First-principles data

r²SCAN run on MgInRhO₄ (space group P4₁22) finished: vibrational Helmholtz free energy at 50 K = 70 meV atom⁻¹, vibrational Helmholtz free energy at 100 K = 69 meV atom⁻¹, vibrational Helmholtz free energy at 200 K = 62 meV atom⁻¹, vibrational Helmholtz free energy at 298 K = 47 meV atom⁻¹, vibrational Helmholtz free energy at 600 K = -32 meV atom⁻¹, vibrational Helmholtz free energy at 1000 K = -192 meV atom⁻¹
r²SCAN+rVV10 run on CrSbS3 (space group Pnma) finished: vibrational Helmholtz free energy at 50 K = 40 meV atom⁻¹, vibrational Helmholtz free energy at 100 K = 38 meV atom⁻¹, vibrational Helmholtz free energy at 200 K = 23 meV atom⁻¹, vibrational Helmholtz free energy at 298 K = -2 meV atom⁻¹, vibrational Helmholtz free energy at 600 K = -119 meV atom⁻¹, vibrational Helmholtz free energy at 1000 K = -332 meV atom⁻¹
r²SCAN run on SrAl₁₂O₁₉ (strontium hexaaluminate) (space group P6₃mc) finished: vibrational Helmholtz free energy at 50 K = 90 meV atom⁻¹, vibrational Helmholtz free energy at 100 K = 89 meV atom⁻¹, vibrational Helmholtz free energy at 200 K = 85 meV atom⁻¹, vibrational Helmholtz free energy at 298 K = 76 meV atom⁻¹, vibrational Helmholtz free energy at 600 K = 17 meV atom⁻¹, vibrational Helmholtz free energy at 1000 K = -115 meV atom⁻¹
r²SCAN run on SrMgO₂ (space group Pnma) finished: vibrational Helmholtz free energy at 50 K = 58 meV atom⁻¹, vibrational Helmholtz free energy at 100 K = 57 meV atom⁻¹, vibrational Helmholtz free energy at 200 K = 48 meV atom⁻¹, vibrational Helmholtz free energy at 298 K = 30 meV atom⁻¹, vibrational Helmholtz free energy at 600 K = -62 meV atom⁻¹, vibrational Helmholtz free energy at 1000 K = -240 meV atom⁻¹
r²SCAN run on BaF (space group Fddd) finished: vibrational Helmholtz free energy at 50 K = 24 meV atom⁻¹, vibrational Helmholtz free energy at 100 K = 17 meV atom⁻¹, vibrational Helmholtz free energy at 200 K = -8 meV atom⁻¹, vibrational Helmholtz free energy at 298 K = -45 meV atom⁻¹, vibrational Helmholtz free energy at 600 K = -201 meV atom⁻¹, vibrational Helmholtz free energy at 1000 K = -468 meV atom⁻¹
r²SCAN run on NaPb₂IO₆ (space group P2₁/c) finished: vibrational Helmholtz free energy at 50 K = 55 meV atom⁻¹, vibrational Helmholtz free energy at 100 K = 52 meV atom⁻¹, vibrational Helmholtz free energy at 200 K = 36 meV atom⁻¹, vibrational Helmholtz free energy at 298 K = 12 meV atom⁻¹, vibrational Helmholtz free energy at 600 K = -98 meV atom⁻¹, vibrational Helmholtz free energy at 1000 K = -301 meV atom⁻¹
r²SCAN run on Cu4SiP8 (space group I41/a) finished: vibrational Helmholtz free energy at 50 K = 49 meV atom⁻¹, vibrational Helmholtz free energy at 100 K = 47 meV atom⁻¹, vibrational Helmholtz free energy at 200 K = 34 meV atom⁻¹, vibrational Helmholtz free energy at 298 K = 12 meV atom⁻¹, vibrational Helmholtz free energy at 600 K = -95 meV atom⁻¹, vibrational Helmholtz free energy at 1000 K = -293 meV atom⁻¹
r²SCAN run on Ti₂B₃ (space group Cmcm) finished: vibrational Helmholtz free energy at 50 K = 94 meV atom⁻¹, vibrational Helmholtz free energy at 100 K = 93 meV atom⁻¹, vibrational Helmholtz free energy at 200 K = 90 meV atom⁻¹, vibrational Helmholtz free energy at 298 K = 82 meV atom⁻¹, vibrational Helmholtz free energy at 600 K = 26 meV atom⁻¹, vibrational Helmholtz free energy at 1000 K = -100 meV atom⁻¹
r²SCAN run on Sr4PbO5 (space group I4) finished: vibrational Helmholtz free energy at 50 K = 38 meV atom⁻¹, vibrational Helmholtz free energy at 100 K = 35 meV atom⁻¹, vibrational Helmholtz free energy at 200 K = 19 meV atom⁻¹, vibrational Helmholtz free energy at 298 K = -8 meV atom⁻¹, vibrational Helmholtz free energy at 600 K = -130 meV atom⁻¹, vibrational Helmholtz free energy at 1000 K = -351 meV atom⁻¹
r²SCAN run on Na₅Sn₂ (space group R3̄m) finished: vibrational Helmholtz free energy at 50 K = 20 meV atom⁻¹, vibrational Helmholtz free energy at 100 K = 13 meV atom⁻¹, vibrational Helmholtz free energy at 200 K = -15 meV atom⁻¹, vibrational Helmholtz free energy at 298 K = -55 meV atom⁻¹, vibrational Helmholtz free energy at 600 K = -220 meV atom⁻¹, vibrational Helmholtz free energy at 1000 K = -500 meV atom⁻¹
r²SCAN run on CaTiN₂ (space group Pmmn) finished: vibrational Helmholtz free energy at 50 K = 69 meV atom⁻¹, vibrational Helmholtz free energy at 100 K = 67 meV atom⁻¹, vibrational Helmholtz free energy at 200 K = 59 meV atom⁻¹, vibrational Helmholtz free energy at 298 K = 44 meV atom⁻¹, vibrational Helmholtz free energy at 600 K = -40 meV atom⁻¹, vibrational Helmholtz free energy at 1000 K = -206 meV atom⁻¹
r²SCAN+U run on Cu₂NiO₄ (space group C2/c) finished: vibrational Helmholtz free energy at 50 K = 70 meV atom⁻¹, vibrational Helmholtz free energy at 100 K = 68 meV atom⁻¹, vibrational Helmholtz free energy at 200 K = 61 meV atom⁻¹, vibrational Helmholtz free energy at 298 K = 46 meV atom⁻¹, vibrational Helmholtz free energy at 600 K = -35 meV atom⁻¹, vibrational Helmholtz free energy at 1000 K = -197 meV atom⁻¹
r²SCAN run on LiMnO₄ (lithium permanganate) (space group Cmcm) finished: vibrational Helmholtz free energy at 50 K = 78 meV atom⁻¹, vibrational Helmholtz free energy at 100 K = 76 meV atom⁻¹, vibrational Helmholtz free energy at 200 K = 66 meV atom⁻¹, vibrational Helmholtz free energy at 298 K = 49 meV atom⁻¹, vibrational Helmholtz free energy at 600 K = -37 meV atom⁻¹, vibrational Helmholtz free energy at 1000 K = -204 meV atom⁻¹
r²SCAN+rVV10 run on Nb₃Te₄ (space group P6₃/m) finished: vibrational Helmholtz free energy at 50 K = 27 meV atom⁻¹, vibrational Helmholtz free energy at 100 K = 22 meV atom⁻¹, vibrational Helmholtz free energy at 200 K = 1 meV atom⁻¹, vibrational Helmholtz free energy at 298 K = -32 meV atom⁻¹, vibrational Helmholtz free energy at 600 K = -175 meV atom⁻¹, vibrational Helmholtz free energy at 1000 K = -425 meV atom⁻¹
r²SCAN run on B2 ScCd (space group Pm3̄m) finished: vibrational Helmholtz free energy at 50 K = 23 meV atom⁻¹, vibrational Helmholtz free energy at 100 K = 17 meV atom⁻¹, vibrational Helmholtz free energy at 200 K = -7 meV atom⁻¹, vibrational Helmholtz free energy at 298 K = -44 meV atom⁻¹, vibrational Helmholtz free energy at 600 K = -199 meV atom⁻¹, vibrational Helmholtz free energy at 1000 K = -464 meV atom⁻¹
r²SCAN run on Sc₂S₃ (scandium(III) sulfide) (space group C2/c) finished: vibrational Helmholtz free energy at 50 K = 42 meV atom⁻¹, vibrational Helmholtz free energy at 100 K = 40 meV atom⁻¹, vibrational Helmholtz free energy at 200 K = 27 meV atom⁻¹, vibrational Helmholtz free energy at 298 K = 5 meV atom⁻¹, vibrational Helmholtz free energy at 600 K = -106 meV atom⁻¹, vibrational Helmholtz free energy at 1000 K = -311 meV atom⁻¹